DFT results

CsRb2TlBr4 (P2/m) was studied in r2SCAN+rVV10, where its volume equals 40.7 Å³/atom.